## gaseous BMe3(PH3), name: trimethyl(phosphine)boron
ωB97X-D3(BJ) results
zero-point energy correction: 3.898 eV

## free-standing (101) slab of tetragonal (P42/nmc) Hf0.5Zr0.5O2 with 5 cation layers, indexed on a 3.6 × 3.6 × 5.2 Å cell, Hf and Zr in alternate planes, with 2 × (O replaced by NH) on each face per 45 Å² cell
r2SCAN on r2SCAN+rVV10 geometries results
remark: not checked against measurements; sensitive to the arrangement of H
size of the vacuum-level shift from one face to the other: 0.04 eV

## clean monoclinic HfO2(-111) surface, surface O atom (bonded to 2 Hf, and to Al of the adsorbate; level with the adsorbate-free surface's top heavy atom) beside intact adsorbed AlMe2Cl, coverage 0.76 per nm²
PBEsol ΔSCF on r2SCAN+rVV10 geometries results
remark: its lab check passed, but had no case like this
O 1s XPS binding energy referred to the vacuum level of the surface before adsorption and calibrated to a single measured peak: 535.53 eV
oxygen 1s core-electron binding energy shift (ΔCEBE) from the same level in the substrate: -0.12 eV

## CuAu-ordered Ga0.5Al0.5As, Cr_Al, an ordered alloy
r²SCAN results
minimum Cr–As interatomic distance in charge state -2: 2.48 Å
displacement of Cr from the lattice site in charge state -2: 0.01 Å

## Al (Fm-3m), under a constant hydrostatic tension of 2 GPa, in tension along [100], other stresses relaxed, stress and strain counted from the hydrostatic state
r²SCAN results
remark: past the first instability in r2SCAN
dilatation at 20% applied strain in tension: 11.8 %
dilatation at 22.5% applied strain in tension: 13.8 %
dilatation at 25% applied strain in tension: 15.9 %
dilatation at 27.5% applied strain in tension: 17.9 %
dilatation at 30% applied strain in tension: 19.9 %
dilatation at 32.5% applied strain in tension: 21.9 %

## SiHF3/Mo(321) adsorption system
optB88-vdW//rev-vdW-DF2 results
remark: the same calculation in rev-vdW-DF2 missed its lab check on binding energies; some starts fell apart, so it may be short-lived
adsorption free energy in the harmonic approximation at 200 °C and 10 Pa: 0.70 eV
adsorption free energy in the harmonic approximation at 300 °C and 10 Pa: 0.92 eV
adsorption free energy in the harmonic approximation at 400 °C and 10 Pa: 1.14 eV

## the reaction Ru(C2H4)* → Ru* + C2H4* on Ru(10-15)
optB88-vdW//rev-vdW-DF2 results
remark: the same calculation in rev-vdW-DF2 missed its lab check; no saddle was found on the path
proposed-path barrier height above the adsorbed initial state: 0.16 eV

## reaction Rh(Me-amd)(CO)2(g) + 2 SiH2I2(g) → RhSi(s) + SiI4(g) + CH3CHNCH3(g) + HCN(g) + 2 CO(g) + 5/2 H2(g), Me-amd: N,N'-dimethylacetamidinate
ωB97M(2) with measured sublimation enthalpies and rev-vdW-DF2's formation energy of the solid results
remark: the same calculation in ωB97M-V missed its lab check
reaction enthalpy at 298 K: 0.22 eV

## dissociative ionization of gaseous SiH2(NH2) into SiH(NH2) + H⁺ + 2 e⁻ by electron impact
CCSD(T)//ωB97X-D3(BJ) results
remark: not checked against measurements
thermochemical reaction threshold ΔE(0 K): 15.75 eV

## gas-phase DEA pathway of InH3(C2H4) with InH3⁻ as the ionic fragment and C2H4 as the neutral fragment
B2GP-PLYP-D3(BJ)//ωB97X-D3(BJ) results
remark: not checked against measurements
thermochemical reaction threshold ΔE(0 K): -0.12 eV

## aqueous [Fe(NH2OH)3(H2O)3]³⁺, octahedral, sextet, ligand bound by 3 O on N, protonated at amine N ×3; ligand, in any protonation state: hydroxylamine
B3LYP-D4/C-PCM with 12 explicit outer waters results
mean bond length from Fe to the ligand's O on N: 2.013 Å
average Fe–O distance to the coordinated water molecules: 2.071 Å
number of H-bonds donated to outer-shell waters: 11
number of hydrogen bonds accepted from outer-sphere water molecules: 3

## Si0.5Ge0.5(100)(2×1) surface with one hydrogen atom bonded to each end of every dimer, Hf atom (bonded to H and 4 Br) of intact adsorbed HfBr4, coverage 0.82 per nm²
r2SCAN on r2SCAN+rVV10 geometries results
remark: one random arrangement of the alloy
ground-state Bader charge of Hf: 2.16 e